Crystal  Symmetry  Method  Result
VS2IBr  P-1  r2SCAN+D3(BJ)-ATM  formation energy -0.85 eV atom⁻¹
Y<sub>5</sub>Zn  P4/mmm, tetragonal  r2SCAN+rVV10  DOS near E<sub>F</sub> (about ±0.4 eV) 1.318 states/eV per atom